Simulation summary

1. P-1 Fe3Al2Si3(001) on R-3m KHoS2(0001): r2SCAN+rVV10 with HSE06 band edges (remark: 4f levels left out) valence band offset of Fe3Al2Si3 with respect to KHoS2 0.827 eV, conduction band offset of Fe3Al2Si3 with respect to KHoS2 -1.35 eV
2. tetragonal Ba2SnO4(001)/orthorhombic BaZnF4(010) heterostructure: r2SCAN+rVV10 with HSE06 band edges valence band offset of Ba2SnO4 with respect to BaZnF4 3.00 eV, conduction band offset of Ba2SnO4 with respect to BaZnF4 0.260 eV
3. cubic Na2O(111)/orthorhombic Ta3N5(001) heterostructure: r2SCAN+rVV10 with HSE06 band edges valence band offset of Na2O with respect to Ta3N5 -2.15 eV, conduction band offset of Na2O with respect to Ta3N5 -0.793 eV
4. cubic CeO2(111)/trigonal MgBe2N2(0001) heterostructure: r2SCAN+rVV10 with HSE06 band edges valence band offset of CeO2 with respect to MgBe2N2 -2.07 eV, conduction band offset of CeO2 with respect to MgBe2N2 -4.02 eV
5. cubic AgBr(100)/orthorhombic CaSnO3(010) heterostructure: r2SCAN+rVV10 with HSE06 band edges valence band offset of AgBr with respect to CaSnO3 1.54 eV, conduction band offset of AgBr with respect to CaSnO3 -0.724 eV
6. hexagonal BeO(10-10)/cubic RbCaF3(100) heterostructure, lattice match 2: r2SCAN+rVV10 with HSE06 band edges valence band offset of BeO with respect to RbCaF3 1.96 eV, conduction band offset of BeO with respect to RbCaF3 2.84 eV
7. R-3c AlF3(11-20) on Cmc21 BaZnF4(010): r2SCAN+rVV10 with HSE06 band edges valence band offset of AlF3 with respect to BaZnF4 -0.542 eV, conduction band offset of AlF3 with respect to BaZnF4 3.04 eV
8. cubic CaS(100)/orthorhombic KNbO3(100) heterostructure: r2SCAN+rVV10 with HSE06 band edges valence band offset of CaS with respect to KNbO3 1.76 eV, conduction band offset of CaS with respect to KNbO3 1.87 eV
9. monoclinic Pb2O3(10-2)/orthorhombic PbZrO3(011) heterostructure: r2SCAN+rVV10 with HSE06 band edges valence band offset of Pb2O3 with respect to PbZrO3 0.116 eV, conduction band offset of Pb2O3 with respect to PbZrO3 -1.43 eV
10. cubic LiF(100)/cubic AlAs(110) heterostructure, lattice match 2: r2SCAN+rVV10 with HSE06 band edges valence band offset of LiF with respect to AlAs -6.30 eV, conduction band offset of LiF with respect to AlAs 3.57 eV
11. Pnma NaMgF3(010) on Cm InGa3N4(010) [wurtzite (11-20)]: r2SCAN+rVV10 with HSE06 band edges valence band offset of NaMgF3 with respect to InGa3N4 -4.02 eV, conduction band offset of NaMgF3 with respect to InGa3N4 3.40 eV
12. P-6m2 GaSe(0001) on I4/mmm Bi2O2Se(112), fit 2: r2SCAN+rVV10 with HSE06 band edges valence band offset of GaSe with respect to Bi2O2Se -0.251 eV, conduction band offset of GaSe with respect to Bi2O2Se 0.581 eV
13. Pbca HfO2(011) on R-3m RbHoSe2(10-14): r2SCAN+rVV10 with HSE06 band edges (remark: 4f levels left out) valence band offset of HfO2 with respect to RbHoSe2 -2.73 eV, conduction band offset of HfO2 with respect to RbHoSe2 0.717 eV